When L12 PdCu3(3 1 1) (Pm-3m) (film 4.4 angstroms in thickness) is calculated with MACE-MPA-0 (machine-learned potential), the surface energy σ is 1.54 J/m².
When tetragonal Mg5Zr4(1 1 0) (I4/mmm) (film 13.9 angstroms in thickness) is calculated with DFT-HSE06, the electronic DOS in a window of about ±0.2 eV centered on the Fermi energy is 0.782 states/eV per atom.
When monoclinic LaSeO3F(0 0 1) (P21/m) (film 6.7 angstroms in thickness) is calculated with DFT-r2SCAN, the calculated bandgap is 4.70 eV.
We ran DFT-r2SCAN on a tin-on-arsenic substitution (Sn_{As}) in rhombohedral BaMg2As2O8 (R-3) (1 out of 8) and found that its lattice parameter a is 5.055 Å, its lattice parameter c is 22.93 Å, its average bond length at the dopant site (4 nearest neighbors) is 1.952 Å and its lattice volume change on a per-atom basis is -0.041 %.
We ran DFT-HSE06 on a (001) film of BaNiSi (about 8 Å thick (on the ordered crystal's own axes), with Pb for the outermost Si) and found that its calculated bandgap is 0.00 eV.
When the (010) surface of TaNi4Ga (C2/m) (3.9 Å film) is calculated with HSEsol, the electronic DOS in a window of about ±0.2 eV centered on the Fermi energy is 0.480 states/eV per atom.
Experiment gives undoped ZnS (4H, P63mc) a band gap of 3.85 eV. We ran DFT-HSE06 on Sn substituting for Zn (site 2 of 2) in 4H-ZnS (P63mc) (1 in 16) and found that its calculated max. energy gap near EF is 1.548 eV and its calculated gap between the highest occupied and lowest unoccupied levels is 1.548 eV.
When an antimony-on-tellurium substitution (Sb_{Te}) (site 1 of 5) in monoclinic Mg2Cd2ZnTe5 (Cm) (1 out of 15) is calculated with DFT-r2SCAN, the energy of substitution is 2.39 eV.
When Pd5InSe (P4/mmm) is calculated with DFT-r2SCAN, the electronic DOS in a window of about ±0.4 eV centered on the Fermi energy is 0.405 states/eV per atom.
When the (100) surface of LaPdSb2 (P4/nmm) (6.7 Å film) is calculated with DFT-PBEsol, the electronic DOS in a window of about ±0.2 eV centered on the Fermi energy is 0.782 states/eV per atom.
When orthorhombic La5AuSn2(1 0 0) (Pbam) (film 12.1 angstroms in thickness) is calculated with r2SCAN+SOC, the electronic DOS in a window of about ±0.2 eV centered on the Fermi energy is 0.897 states/eV per atom.
When thortveitite-type Sc2Si2O7 is calculated with SevenNet-l3i5 (machine-learned potential), the enthalpy of formation is -3.16 eV per atom.
When a manganese-on-iridium substitution (Mn_{Ir}) in trigonal IrCoCu2Al6 (P3m1) (1 out of 4) is calculated with vdW-DF, the electronic DOS in a window of about ±0.4 eV centered on the Fermi energy is 0.367 states/eV per atom.
In experiments on ZrSi2 (Cmcm), the work function is 3.95 eV. We ran DFT-r2SCAN on the (100) surface of ZrSi2 (Cmcm) (5.5 Å film) and found that its work function is 4.44 eV.
When a tin-on-indium substitution (Sn_{In}) in orthorhombic Sc2InN3 (Cmcm) (Sn doping level: 25%) is calculated with DFT-r2SCAN, the lattice parameter a is 4.562 Å, the lattice constant b is 13.60 Å, the lattice parameter c is 4.550 Å, the average bond length at the dopant site (6 nearest neighbors) is 2.238 Å and the lattice volume change on a per-atom basis is -0.421 %.
When trigonal Ba3BiAsS8 (P3m1) is calculated with PBEsol+D3(BJ) (remark: doubtful: the cell and its end members may not have kept one structure), the ΔE_mix vs. P-3m1 Ba3As2S8 and P-3m1 Ba3Bi2S8 is 11.09 meV atom⁻¹.
When trigonal Ti2V4W3(0001) (P-3m1) (film 8.0 angstroms in thickness) is calculated with DFT-r2SCAN, the work function is 4.22 eV.
We ran DFT-PBEsol on triclinic AgGeSiP3 (P1) and found that its electronic DOS in a window of about ±0.4 eV centered on the Fermi energy is 0.148 states/eV per atom, its Voigt–Reuss–Hill shear modulus is 35.61 GPa, its Young's modulus E in the Hill approximation is 93.91 GPa, its Hill-averaged Poisson ratio is 0.319, its vL (polycrystal) is 5.639 km/s and its transverse wave speed cT in a polycrystalline solid is 2.910 km/s.
We ran DFT (LDA) on Cu substituting for Zn (next to 4 Se) in Zn4SSe3 (P-4m2) (1 in 16) (remark: doubtful: it includes the strain energy of another functional's geometry) and found that its energy of substitution is 1.46 eV.
When the (101) surface of Zr2Ir (I4/mcm) (4.3 Å film) is calculated with DFT-r2SCAN, the surface energy σ is 1.80 J/m².
We ran rVV10 on a sheet of GaBNP (C2/m) (5 layers) and found that its energy of cleavage is 0.52 J/m².
We ran DFT-HSE06 on a neutral missing zinc atom (V_{Zn}) (8-fold site) in triclinic Sr3Zn8Ga3 (P-1) (28-atom cell, chemical potentials of the pure elements) (remark: doubtful: it includes the strain energy of another functional's geometry) and found that its ΔEf is 0.94 eV.
When Mg2Zn3SSe4 (R3m) is calculated with PET-OMat-S (machine-learned potential), the elastic stiffness coefficient c44 is 17.45 GPa, the Hill-averaged Poisson ratio is 0.316, the vL (polycrystal) is 4.463 km/s, the transverse wave speed cT in a polycrystalline solid is 2.313 km/s and the Debye temperature ΘD from the average sound velocity is 266.5 K.
We ran DFT-HSE06 on orthorhombic CoPd5(1 0 0) (Cmmm) (film 3.8 angstroms in thickness) and found that its work function is 4.76 eV.